According to HSE06, substitutional magnesium on the titanium site (Mg_Ti) in tetragonal BaO3Ti (#99) (remark: the perfect host is probably unstable at 0 K) has a d_NN(Mg–O) at q = +1 of 1.92 angstrom, a Mg displacement from the ideal lattice site, charge state +1 of 0.53 angstrom, a d_NN(Mg–O) at q = -2 of 2.09 angstrom and a Mg displacement from the ideal lattice site, charge state -2 of 0.07 angstrom.
According to r²SCAN+rVV10, wurtzite Al0.67Sc0.33N with 2.08% Ca and 2.08% Si on the cation sublattice (σ = 0, monodomain, single SQS configuration, Al30Sc16SiCaN48) (remark: not checked against measurements) has a piezoelectric stress coefficient e33 of 2.52 C/m², a piezoelectric stress coefficient e31 of -0.69 C/m², a piezoelectric stress coefficient e15 of -0.27 C/m² and an e31,f of -2.31 C/m².
At the r²SCAN+rVV10 level, monoclinic ZrO2, space group P21/c, with Te substituted on 12.5% of the cation sublattice (no applied stress, one SQS realization with cell contents Zr28Te4O64) (remark: not checked against measurements) shows a Hill-averaged bulk modulus of 192 GPa and a shear modulus (Voigt–Reuss–Hill average) of 83 GPa.
At the rev-vdW-DF2 level, the step from cyclo[CH2CHCHCH2CHCHCHCH]* and O* (initial state) to cyclo[CH2CHCHCHCHCHCHCH]* and OH* (final state) on the Cu(111) facet shows a d_TS(C-H), breaking bond of 1.29 angstrom, a length of the forming H-O bond in the transition state of 1.35 angstrom, a magnitude of the TS imaginary frequency with the slab atoms held fixed of 1034 cm^-1, a net adsorbate charge at the transition state from Bader analysis of -0.96 e and a ZPE correction to the forward barrier of -0.14 eV.
According to PBEsol, migration of the Si_Hf–Vac_Hf pair in polar orthorhombic HfO2 (#29) (path: the lowest for long-range travel along one line, charge -4) (remark: a rival form or path lies close; not checked against measurements) has a migration volume ΔV_m = ∂E_m/∂P of -9.7 Å^3, a slope of migration energy vs. tensile biaxial strain in the (001) plane of 249 meV/% and a strain coefficient of the migration energy under uniaxial tension along [100] of 51 meV/%.
According to B2GP-PLYP-D3(BJ)//ωB97X-D3(BJ), gaseous Mo(CO)2(NO)⁻ (singlet, anion of: dicarbonyl(nitrosyl)molybdenum) has a singlet–triplet electronic energy gap (E_T − E_S) of 0.98 eV.
According to ωB97X-D3(BJ), gaseous Co(allyl)(CO)3⁻ (doublet, rearranged, anion of: (allyl)tricarbonylcobalt) has a q_Hirshfeld(Co) of -0.08 e and a net Hirshfeld spin population at the Co site of 0.87.
According to BEEF-vdW + harmonic transition-state theory on rescaled rev-vdW-DF2 geometries and vibrations, inward carbon diffusion at WSi2(112) (tetragonal phase, Si-terminated) (1.2 × 10¹⁴ C atoms/cm², from the preferred adsorption site to the preferred site up to 2.15 Å below the surface) (remark: not checked against measurements; a lower route may have been missed) has a log₁₀ rate constant (s⁻¹) at 200 °C of 0.2, a log₁₀ rate constant (s⁻¹) at 300 °C of 2.5 and a log₁₀ rate constant (s⁻¹) at 400 °C of 4.1.
At the r²SCAN level, a Zn atom (bonded to 4 O; 2.29 Å from the defect) at an O vacancy holding one H (charge -1; as H on metal; the missing O was bonded to 1 Ga and 3 Zn; nearest metals Zn at 1.4 Å, Zn at 1.4 Å, Zn at 1.6 Å, Zn at 3.4 Å and Zn at 3.4 Å) in a-InGaZnO (In:Ga:Zn = 1:3:6) (remark: such values missed their lab check; a learned potential made the glass; metals trap two of the electrons, and in HSE06 such forms are almost never as stable as charge +1) shows a C_Q(⁶⁷Zn) of 18.5 MHz and a quadrupolar asymmetry parameter η_Q of 0.53.
At the ωB97M-V//r²SCAN+rVV10 with a CCSD(T) cluster correction level, the etch step (*O)2Si(OH)2 + HF(g) + NH3(g) → (*O)SiF(OH)2 + *OH + NH3(g) (HF breaking the Si-O back bond, with NH3 as the proton's relay) on α-quartz SiO2(0001) with 9.7 geminal OH groups per nm² (1.44 nm² surface cell) (remark: not checked against measurements) shows an initial-state coadsorption energy E_coads for both molecules (negative values indicate binding) of -1.00 eV, a reaction energy from the separated reactants to the separated products of 0.54 eV and a ΔE from separated reactants to adsorbed products, prior to desorption of -0.03 eV.
According to ωB97M-V//ωB97X-D3(BJ), the SnBr⁺ + I + 2e⁻ channel in electron ionization of gaseous SnBrI (remark: not checked against measurements) has a thermochemical threshold E_th(0 K) of 9.66 eV.
According to r²SCAN, Laves phase Cu3Mg2Si (at the r2SCAN equilibrium geometry) has a ballistic conductance per unit area across the (0001) plane of 0.656 ×10¹⁵ S/m², a ballistic conductance per unit area across the (10-10) plane of 0.397 ×10¹⁵ S/m², a ballistic conductance per unit area across the (11-20) plane of 0.414 ×10¹⁵ S/m² and a ballistic conductance per unit area across the (10-11) plane of 0.484 ×10¹⁵ S/m².
According to RPBE//rev-vdW-DF2, H2 adsorbed on Ru(0001) precovered with 1.3 chd per nm² (1.59 nm² cell, chd: 1,3-cyclohexadiene) (remark: the same calculation in rev-vdW-DF2 missed its lab check on clean surfaces; the search may have missed a lower arrangement of the layer) has an adsorption energy E_ads (negative = bound) of -0.26 eV.
At the HSE06 ΔSCF on r²SCAN geometries level, substitutional chlorine on the phosphorus site (Cl_P) in 3C-GaP (charge +2, atom: Ga with 3 P at 2.31 Å and 1 Cl at 2.68 Å, 2.7 Å from the defect) (remark: such values missed their lab check, which had only other elements) shows a Ga 2p core-electron binding energy shift (ΔCEBE) relative to the pristine lattice of 1.22 eV.
According to r²SCAN+rVV10, Sc-substituted GaN in the layered hexagonal phase, kept flat, with Sc at 50% cation-site occupancy (epitaxial constraint: wurtzite-phase (0001), biaxial strain -1%, single quasirandom configuration, Ga24Sc24N48) has a Ga effective coordination number of 3.2, a mean bond length around Ga of 1.880 angstrom, a Sc effective coordination number of 4.1, a mean bond length around Sc of 2.054 angstrom, a N effective coordination number of 3.4 and a mean bond length around N of 1.954 angstrom.
At the PBE0-D3(BJ) level, gaseous WOCl4(PH3) shows a coordination bond length W-O, central atom to ligand of 1.671 angstrom, a coordination bond length W-Cl, central atom to ligand of 2.298 angstrom, a coordination bond length W-P, central atom to ligand of 2.862 angstrom, a q_IAO of the central W of 1.49 e and a q_Bader(W), central atom of 2.67 e.